When Ga-doped antipolar orthorhombic Pbca Hf₀.₅Zr₀.₅O₂ with 18.8% Ga on the cation sites and 4.69% charge-compensating O vacancies on the O sites (relaxed lattice parameters and positions (zero stress), one Hf₁₃Zr₁₃Ga₆O₆₁ SQS, no configurational averaging) is calculated with DFT-PBEsol (remark: not checked against measurements), the smallest pseudocubic lattice constant is 4.997 angstrom, the intermediate pseudo-cubic cell parameter is 5.039 angstrom and the longest pseudocubic lattice parameter is 5.175 angstrom.

We ran DFT-r2SCAN on Al:Hf₀.₅Zr₀.₅O₂, monoclinic P21/c, with Al on 6.25% of cation sites, compensating V_O on 1.56% and uncompensated V_O on 3.12% of O sites (relaxed lattice parameters and positions (zero stress), one Hf₁₅Zr₁₅Al₂O₆₁ SQS, no configurational averaging) (remark: not checked against measurements) and found that its smallest pseudocubic lattice constant is 5.120 angstrom, its intermediate pseudo-cubic cell parameter is 5.161 angstrom and its longest pseudocubic lattice parameter is 5.294 angstrom.

We ran DFT (LDA) on monoclinic (P21/c) HfO₂ with Gd on 12.5% and Ce on 6.25% of cation sites and compensating vacancies on 3.12% of O sites (relaxed lattice parameters and positions (zero stress), one Hf₂₆Gd₄Ce₂O₆₂ SQS, no configurational averaging) (remark: not checked against measurements) and found that its smallest pseudocubic lattice constant is 5.148 angstrom, its intermediate pseudo-cubic cell parameter is 5.165 angstrom and its longest pseudocubic lattice parameter is 5.304 angstrom.

We ran DFT-HSE06 on monoclinic (P21/c) ZrO2 with Gd on 3.12% of the cation sites and Ta on 3.12% of the cation sites (stress-free, one quasi-random Zr30GdTaO64 cell) (remark: not checked against measurements) and found that its smallest pseudocubic lattice constant is 5.157 angstrom, its intermediate pseudo-cubic cell parameter is 5.202 angstrom and its longest pseudocubic lattice parameter is 5.331 angstrom.